Computed values

| compound | system | theory | remark | result |
|---|---|---|---|---|
| transition state of the gas-phase reaction Si(CH3)3(N(CH3)2) + SiH(OSiH3)3 → Si(CH3)3(Si(OSiH3)3) + HN(CH3)2 | singlet path; second reactant: a molecular model of a hydride; surface modeled: silica | ωB97X-D3(BJ) | - | r_H–N (forming bond) 1.04 Å; BO_Mayer(H–N) of the forming bond 0.82 |
| the reactant complex of the gas-phase addition MoO2Cl2 + NH3 → MoO(NH2)(OH)Cl2 | singlet | ωB97X-D3(BJ) | - | H–N separation for the bond that undergoes scission in the reaction 1.02 Å; bond order (Mayer) of the H–N bond broken on going from reactants to products 0.96; r(Mo–N) for the bond made in the reaction 2.29 Å; MBO of the Mo–N bond that forms in the reaction 0.44; r(H–O) for the bond made in the reaction 2.81 Å; MBO of the H–O bond that forms in the reaction 0.00 |
| the transition state of the gas-phase addition WO2Cl2 + N2H4 → WO(NH2NH)(OH)Cl2 | singlet path | ωB97X-D3(BJ) | - | length of the H-N bond being cleaved 1.31 Å; Mayer bond order of the scissile hydrogen–nitrogen bond 0.40; r_W–N (forming bond) 2.16 Å; BO_Mayer(W–N) of the forming bond 0.95; r_H–O (forming bond) 1.19 Å; BO_Mayer(H–O) of the forming bond 0.51 |
| the gas-phase reaction CH3CH2SH + Si(NH2)4 → NH3 + Si(NH2)3(SCH2CH3) | second reactant: a molecular model of an amino group; surface modeled: silicon nitride | ωB97X-D3(BJ) | - | interatomic distance R(H-N) of the newly created bond in the first product 1.01 Å; Mayer bond order between the newly bonded H and N atoms in the first product 1.00; new Si–S bond length in the second product 2.13 Å; BO_Mayer(Si–S) of the new bond in product 2 1.13; Hirshfeld charge on Si in the second product 0.41 e |
| addition channel of the gas-phase MoOCl4 + NH3 reaction leading to Mo(NH2)(OH)Cl4 | - | ωB97X-D3(BJ) | - | H–N distance in the product (broken bond) 3.78 Å; Mayer bond index for the cleaved H-N bond in the product 0.00; distance between the newly bonded Mo and N atoms in the product 1.92 Å; product Mayer bond order for the newly created Mo–N bond 1.33; distance between the newly bonded H and O atoms in the product 0.97 Å; product Mayer bond order for the newly created H–O bond 0.91 |
| an intermediate of the gas-phase silylation SiH3N(CH3)2 + SiHCl3 → SiH3SiCl3 + HN(CH3)2 | singlet, whose only reacting bonds are the old Si-N and the new H-N | ωB97X-D3(BJ) | - | r(H–N) for the bond made in the reaction 1.03 Å; MBO of the H–N bond that forms in the reaction 0.86 |
| the transition state of the gas-phase reaction Si(CH3)3(NHSi(CH3)3) + HOSiH2OSiH2OH → Si(CH3)3(OSiH2OSiH2OH) + Si(CH3)3(NH2) | singlet path; second reactant: a molecular model of a pair of neighbouring silanols; surface modeled: silica | ωB97X-D3(BJ) | - | r_H–N (forming bond) 1.04 Å; BO_Mayer(H–N) of the forming bond 0.84 |
| gas-phase reaction NH3 + Si(O)(OSiH3)2 → Si(OH)(NH2)(OSiH3)2 | second reactant: a molecular model of a silanone, which is an Si=O; surface modeled: silica | ωB97X-D3(BJ) | - | H–N distance in the product (broken bond) 2.94 Å; Mayer bond index for the cleaved H-N bond in the product 0.00; distance between the newly bonded H and O atoms in the product 0.96 Å; product Mayer bond order for the newly created H–O bond 0.93; distance between the newly bonded Si and N atoms in the product 1.70 Å; product Mayer bond order for the newly created Si–N bond 1.29 |
| reactant complex of the gas-phase protolysis Cu(Me-amd) + HCl → CuCl + HMe-amd | singlet; HMe-amd: N,N'-dimethylacetamidine, Me-amd: N,N'-dimethylacetamidinate | ωB97X-D3(BJ) | - | r(H–N) for the bond made in the reaction 4.10 Å; MBO of the H–N bond that forms in the reaction 0.00 |
| product complex of the gas-phase protolysis Hf(N(CH3)2)4 + HCl → Hf(N(CH3)2)3Cl + HN(CH3)2 | singlet | ωB97X-D3(BJ) | - | r(H–N) for the bond made in the reaction 1.02 Å; MBO of the H–N bond that forms in the reaction 0.94 |
| the product complex of the gas-phase protolysis Nb((CH3)3CN)(N(CH3)2)3 + HCOOH → Nb((CH3)3CN)(N(CH3)2)2(HCOO) + HN(CH3)2 | singlet | ωB97X-D3(BJ) | - | r(H–N) for the bond made in the reaction 1.02 Å; MBO of the H–N bond that forms in the reaction 0.94 |
| transition state for gas-phase addition of NH3 to MoO2Br2 to form MoO(NH2)(OH)Br2 | singlet path | ωB97X-D3(BJ) | - | length of the H-N bond being cleaved 1.43 Å; Mayer bond order of the scissile hydrogen–nitrogen bond 0.29; r_Mo–N (forming bond) 2.15 Å; BO_Mayer(Mo–N) of the forming bond 0.82; r_H–O (forming bond) 1.11 Å; BO_Mayer(H–O) of the forming bond 0.61 |
| product complex of the gas-phase protolysis Al(N(CH3)2)3 + CH3OH → Al(N(CH3)2)2(CH3O) + HN(CH3)2 | singlet | ωB97X-D3(BJ) | - | r(H–N) for the bond made in the reaction 1.02 Å; MBO of the H–N bond that forms in the reaction 0.94 |
| the gas-phase reaction Hf(CH3O)3Cp + cyclo[NHSiH2NHSiH2] → Hf(cyclo[NSiH2NHSiH2])(CH3O)2Cp + CH3OH | second reactant: a molecular model of a silazane ring of two Si; surface modeled: silicon nitride | ωB97X-D3(BJ) | a structure keeps a stray imaginary mode | r(H-N) for the reacting bond of reactant 2 1.00 Å; Mayer bond order (MBO) of the reactive H–N bond in the second reactant 0.96 |
| gas-phase reaction Mo(CO)5 + Si(NH2)(OSiH3)3 → MoH(NHSi(OSiH3)3)(CO)5 | second reactant: a molecular model of an amino group on oxide; surface modeled: silicon oxynitride | ωB97X-D3(BJ) | the product's new H bridges the metal and a ligand's carbon | H–N distance in the product (broken bond) 2.63 Å; Mayer bond index for the cleaved H-N bond in the product 0.04; distance between the newly bonded Mo and H atoms in the product 1.79 Å; product Mayer bond order for the newly created Mo–H bond 0.52; distance between the newly bonded Mo and N atoms in the product 2.12 Å; product Mayer bond order for the newly created Mo–N bond 0.66 |
| product complex of the gas-phase reaction Si(CH3)3(N(CH3)2) + B(OH)(OSiH3)2 → Si(CH3)3(OB(OSiH3)2) + HN(CH3)2 | singlet; second reactant: a molecular model of boron's hydroxyl; surface modeled: silica | ωB97X-D3(BJ) | - | r(H–N) for the bond made in the reaction 1.02 Å; MBO of the H–N bond that forms in the reaction 0.92 |
| the transition state of the gas-phase addition MoOF4 + N2H4 → Mo(NH2NH)(OH)F4 | singlet path | ωB97X-D3(BJ) | - | length of the H-N bond being cleaved 1.33 Å; Mayer bond order of the scissile hydrogen–nitrogen bond 0.37; r_Mo–N (forming bond) 2.15 Å; BO_Mayer(Mo–N) of the forming bond 1.29; r_H–O (forming bond) 1.19 Å; BO_Mayer(H–O) of the forming bond 0.53 |
| transition state of the gas-phase reaction CoCp(CO) + Si(NH2)4 → CoH(NHSi(NH2)3)Cp(CO) | singlet path; second reactant: a molecular model of an amino group; surface modeled: silicon nitride | ωB97X-D3(BJ) | - | length of the H-N bond being cleaved 1.58 Å; Mayer bond order of the scissile hydrogen–nitrogen bond 0.22; r_Co–H (forming bond) 1.45 Å; BO_Mayer(Co–H) of the forming bond 0.67; r_Co–N (forming bond) 1.92 Å; BO_Mayer(Co–N) of the forming bond 0.67 |
| transition state of the gas-phase reaction Si(CH3)3(NHSi(CH3)3) + C6H5OH → Si(CH3)3(OC6H5) + Si(CH3)3(NH2) | singlet path; second reactant: a molecular model of a phenolic hydroxyl; surface modeled: an oxidised carbon mask, or a resist | ωB97X-D3(BJ) | - | r_H–N (forming bond) 1.06 Å; BO_Mayer(H–N) of the forming bond 0.79 |
| the gas-phase reaction C6H5NH2 + Si(O)(OSiH3)2 → Si(OH)(OSiH3)2(NHC6H5) | second reactant: a molecular model of a silanone, which is an Si=O; surface modeled: silica | ωB97X-D3(BJ) | - | H–N bond distance (reacting bond, first reactant) 1.01 Å; H–N Mayer bond order in the first reactant (reacting bond) 0.98 |
| the transition state of the gas-phase reaction Si(CH3)2(N(CH3)2)2 + cyclo[NHSiH2NHSiH2] → Si(CH3)2(N(CH3)2)(cyclo[NSiH2NHSiH2]) + HN(CH3)2 | singlet path; second reactant: a molecular model of a silazane ring of two Si; surface modeled: silicon nitride | ωB97X-D3(BJ) | - | r_H–N (forming bond) 1.07 Å; BO_Mayer(H–N) of the forming bond 0.78 |
| reactant complex of the gas-phase reaction Mo(cyclo[CH2CHCHCHCHCHCH])(CO)2 + cyclo[NHSiH2NHSiH2] → MoH(cyclo[CH2CHCHCHCHCHCH])(cyclo[NSiH2NHSiH2])(CO)2 | singlet; second reactant: a molecular model of a silazane ring of two Si; surface modeled: silicon nitride | ωB97X-D3(BJ) | - | H–N separation for the bond that undergoes scission in the reaction 1.00 Å; bond order (Mayer) of the H–N bond broken on going from reactants to products 0.94; r(Mo–H) for the bond made in the reaction 4.11 Å; MBO of the Mo–H bond that forms in the reaction 0.00; r(Mo–N) for the bond made in the reaction 3.60 Å; MBO of the Mo–N bond that forms in the reaction 0.00 |
| reactant complex of the gas-phase reaction Hf(N(CH3)2)3Cp + Si(NH2)4 → Hf(NHSi(NH2)3)(N(CH3)2)2Cp + HN(CH3)2 | singlet; second reactant: a molecular model of an amino group; surface modeled: silicon nitride | ωB97X-D3(BJ) | - | r(H–N) for the bond made in the reaction 2.66 Å; MBO of the H–N bond that forms in the reaction 0.00 |
| intermediate of the gas-phase reaction HN(CH3)2 + SiCl(OSiH3)3 → HCl + Si(OSiH3)3(N(CH3)2) | singlet, whose only reacting bonds are the old H-N and the new Si-N; second reactant: a molecular model of a chloride; surface modeled: silica | ωB97X-D3(BJ) | - | H–N separation for the bond that undergoes scission in the reaction 1.08 Å; bond order (Mayer) of the H–N bond broken on going from reactants to products 0.73; Si–Cl separation for the bond that undergoes scission in the reaction 3.22 Å; bond order (Mayer) of the Si–Cl bond broken on going from reactants to products 0.17; r(H–Cl) for the bond made in the reaction 1.86 Å; MBO of the H–Cl bond that forms in the reaction 0.36 |